DFT results

DFT-HSE06 predicts that a H interstitial adjacent to an O-site vacancy (H_i–V_O) in θ-Al2O3 in #12 (charge 0, spin 1/2, on the O site with 3 Al at a mean 1.79 Å, about Cs symmetry, nucleus: O with 4 Al at 1.80 to 1.99 Å, 1.8 Å from the atom with the most spin, mean of 2 alike) (remark: this charge is never the stable one) has an isotropic hyperfine interaction with the oxygen-17 nucleus of -46.0 MHz, an A_dip(¹⁷O) (A∥ = A_iso + 2A_dip) of -5.33 MHz, an electric quadrupole interaction constant eQV_zz/h of O-17 of -0.82 MHz, an asymmetry of the EFG tensor of 0.42, an atomic spin population (Voronoi partitioning) of 0.041 electrons and an integrated s spin density inside the atomic PAW sphere of 0.005 electrons.